Calculations on substitutional molybdenum in diamond (carbon) (charge -1, spin 1/2, about D2d symmetry, nucleus: C with 4 C at 1.52 to 1.55 Å, 3.93 Å from the atom with the most spin, mean of 4 alike) with r²SCAN on HSE06 geometries (remark: in a test radical the isotropic part was over 25% off the all-electron value) yield an isotropic ¹³C hyperfine coupling constant of 4.19 MHz and an anisotropic ¹³C HFC A_aniso (A∥ = A_iso + 2A_aniso) of 0.77 MHz. With r²SCAN on HSE06 geometries, we obtain for a hydrogen interstitial paired with a carbon-on-silicon antisite in beta-silicon carbide (3C polytype, charge 0, spin 1/2, about C3v symmetry, nucleus: C with 4 Si at 1.88 to 1.89 Å, 4.37 Å from the atom with the most spin, mean of 3 alike) (remark: in a test radical the isotropic part was over 25% off the all-electron value) an isotropic ¹³C hyperfine coupling constant of 24.1 MHz and an anisotropic ¹³C HFC A_aniso (A∥ = A_iso + 2A_aniso) of 1.12 MHz.